Computed values

formula, symmetry, system, functional, theoretical band gap E_g [eV]
PbZn₂AuCa, I4mm, -, DFT (PBEsol), 0.00
Cd₂CsRbAs₂, P3̄m1, keeping the RbCsZn₂As₂ lattice, hybrid DFT (HSE06), 0.66